Simulation summary

* LaPtSb in P-6m2, #187: PBE (remark: without LO-TO splitting) highest zone-center phonon frequency 179 cm-1
* HfTiNb2Si4 in Pm, -0.75% biaxial strain in the (100) plane: PBEsol volume 15.2 Å³/atom
* BeZnO2 in P3m1, +1.5% biaxial strain in the (0001) plane: PBE lattice constant a 3.016 Å, lattice constant c 4.974 Å, density 4.509 g/cm³, mean distance to the nearest neighbour 1.740 Å, shortest distance from Be to its first shell of neighbours 1.594 Å, longest distance from Be to its first shell of neighbours 1.818 Å
* Mg3STe2 in P3m1: HSE06@PBE theoretical band gap 2.46 eV
* NaCl-type AsZr: PBE density of states within about 0.2 eV of the Fermi level 0.517 states/eV per atom, mean Fermi velocity 7.155 10⁵ m/s
* GeSiSn in Imm2, #44, under uniaxial strain of +3% in the [100] direction: PBE volume 26.9 Å³/atom
* AlIn3N7Sc3 in Cm, #8: PBEsol (remark: doubtful) mean electron effective mass 0.48 m_e
* GaAl2PAs2 in P3m1: PBEsol lattice constant a 3.961 Å, lattice constant c 9.708 Å, density 3.834 g/cm³, mean distance to the nearest neighbour 2.407 Å, shortest distance from P to its first shell of neighbours 2.363 Å, longest distance from P to its first shell of neighbours 2.402 Å
* Mg4O13V6 in C2, #5: PBE+U formation energy -2.52 eV/atom
* N3Ti2Zr in P2/m, #10: PBEsol volume 10.2 Å³/atom
* Hg2La in P6/mmm, #191, (0001) in-plane biaxial strain of -2%: AM05 density of states within about 0.2 eV of the Fermi level 0.835 states/eV per atom, mean Fermi velocity 4.557 10⁵ m/s, mean in-plane stress, positive in tension -4.431 GPa
* CsF7K2V in P4/mbm, #127: PBE+U net magnetic moment 0.09 μB/atom